First-principles data

* Hf2V3Rh in R-3m, neutral V-on-Hf antisite, 24-atom cell: DFT-r2SCAN density of states within about 0.4 eV of the Fermi energy 0.824 states/eV per atom
* NbB4 in C2/m, monoclinic: DFT-r2SCAN density of states within about 0.4 eV of the Fermi energy 0.285 states/eV per atom, VRH shear modulus G 197.4 GPa, Hill-averaged Young's modulus 468.6 GPa, Poisson's ratio (Voigt–Reuss–Hill average) 0.187, longitudinal sound velocity vl (polycrystalline) 10.17 km s⁻¹, isotropic aggregate VS 6.309 km s⁻¹
* Hf3MnN in Cmcm, orthorhombic: DFT (LDA) density of states within about 0.4 eV of the Fermi energy 0.887 states/eV per atom
* HfTa2Pt2S10 in P-1, triclinic: HISS+SOC density of states within about 0.4 eV of the Fermi energy 0.233 states/eV per atom
* Mg2La3Ag in C2/m, monoclinic, Zr substituting for La (next to 4 Ag, 6 La and 4 Mg), 1-in-12 replacement: r2SCAN+SOC density of states within about 0.4 eV of the Fermi energy 0.997 states/eV per atom
* MgPd4In3 in I4/mmm, tetragonal, neutral vacant Mg site, supercell size: 32 atoms: MS-B86bl density of states within about 0.4 eV of the Fermi energy 0.377 states/eV per atom
* PtAl3 in Pnma, orthorhombic: DFT (LDA) density of states within about 0.4 eV of the Fermi energy 0.242 states/eV per atom
* TaRh2 in I41/amd, tetragonal: DFT-PBEsol density of states within about 0.4 eV of the Fermi energy 0.574 states/eV per atom